Calculated properties

Q: What does TASK give for Sr2Zn2As3 (space group C2/m)?
A: The calculated TASK band gap indirectness (E_dir − E_g) is 0.03 eV.

Task: estimate the r2SCAN+rVV10 result for In₃Se₂ (space group R-3m).
Answer: second-highest principal plasma energy divided by the highest 1, solar absorption efficiency of a flat surface 54 %, light transmittance τ_v of a layer of thickness 10 nm under daylight illumination 63 %, negative of the ratio of the real to the imaginary part of the permittivity at 633 nm 0.00, reflectance at 633 nm 14 % and reflectivity difference ΔR between polarisations at λ = 633 nm 15 points

Q: What does r2SCAN give for the (10-10) surface of K2GeF6 (space group P-3m1)?
A: The surface formation energy is 0.27 J/m^2.

Task: estimate the r2SCAN, with independent particles result for LiAg₂Ge (space group Fm-3m).
Answer: thin-film extinction coefficient (k) at λ = 248 nm 2.28 and refractive index n of the film at 248 nm 1.38

Task: estimate the strained cells' stresses (r2SCAN) result for GaS₂ (space group P-1) (temperature: 900, bands: hse06, carriers: electrons, doping: 19).
Answer: longitudinal modulus C_L as entered in AMSET 34 GPa

Q: What does HSE06 give for marcasite-type ruthenium diarsenide (space group Pnnm)?
A: The enthalpy of formation is -0.59 eV per atom.

Q: What does r2SCAN give for the (10-12) surface of Sr2AgIn3 (space group P3m1) (remark: perhaps lowered by a distortion)?
A: The surface formation energy is 0.54 J/m^2.

Task: estimate the r2SCAN result for the CaLaMgTaO₆ (11-2) surface (space group P2₁).
Answer: surface formation energy 1.40 J/m^2

Task: estimate the r2SCAN result for Sc₃N₂S (space group P-3m1) (spin-orbit: if heavy).
Answer: r2SCAN square-wire resistivity ρ (w = 8 nm, T = 300 K, any SOC correction included) 26.3 μΩ·cm

Q: What does HSEsol give for Ba₄P₂O (space group P2₁/c)?
A: The mean atomic volume is 30.7 Å³ per atom.

Task: estimate the r2SCAN+rVV10, with independent particles result for rocksalt tin selenide.
Answer: thin-film extinction coefficient (k) at λ = 193 nm 1.47 and refractive index n of the film at 193 nm 0.96

Q: What does r2SCAN, with independent particles give for Er6Cu16Al7 (space group Fm-3m)?
A: The thin-film extinction coefficient (k) at λ = 365 nm is 2.25 and the refractive index n of the film at 365 nm is 2.03.